DFT results

- rhombohedral AlNbN₂ (112̄0) surface (space group R3̄m, No. 166), 7.2 Å slab: PBEsol surface energy γ 3.04 J/m^2
- NbMoS₂Se₂, 2D sheet: r2SCAN (remark: doubtful) near-Fermi-level density of states (DOS, window half-width ≈ 0.4 eV) 0.469 states/eV per atom
- orthorhombic MgBe₂B₂O₆ (space group Pnnm, No. 58): r2SCAN (remark: doubtful: it includes the strain energy of another functional's geometry) ΔH_mix relative to Mg₃B₂O₆ (Pnnm) and Be₃B₂O₆ (Pnnm) 97.89 meV/atom
- NiFe, (001) film, about 9 Å thick ({110} on the underlying cubic axes): r2SCAN vacuum work function 4.12 eV
- cubic titanium (110) surface (space group Fm3̄m, No. 225), 14.3 Å slab: PBE (remark: doubtful: it includes the strain energy of another functional's geometry) surface energy γ 1.86 J/m^2; vs measured: Ti (P63/mmc): mean surface energy 1.7 J/m²
- Sc3Al2GaN6 (space group C2/m): PBE (remark: doubtful: it includes the strain energy of another functional's geometry) ΔH_mix relative to ScAlN₂ (P4/mmm) and ScGaN₂ (P4/mmm) -0.635 meV/atom
- rhombohedral TiHfCN (112̄0) surface (space group R3m, No. 160), 9.4 Å slab: vdW-DF-cx vacuum work function 3.07 eV
- MgZn3S4 (space group P-43m): PET-OMat-S (machine-learned potential) enthalpy of formation -0.96 eV per atom
- monoclinic Hf₂TiZrS₈ (space group P2/m, No. 10): LAK (remark: doubtful) electron effective mass m* 0.73 m_0
- monoclinic HfTiN₂ (010) surface (space group C2/m, No. 12), 6.1 Å slab: PBE (remark: doubtful: it includes the strain energy of another functional's geometry) surface energy γ 2.80 J/m^2
- orthorhombic HfVB₂ (100) surface (space group Pmn2₁, No. 31), 9.2 Å slab: r2SCAN+SOC (remark: doubtful: it includes the strain energy of another functional's geometry) surface energy γ 3.22 J/m^2
- rhombohedral ReAg₂Cl₆ (space group R3̄, No. 148), neutral vacant Re site, 36-site supercell: HSEsol (remark: not the ground state) calculated highest occupied to lowest unoccupied eigenvalue gap 0.226 eV, total magnetic moment per cell 5 μB, largest on-site spin moment 1.903 μB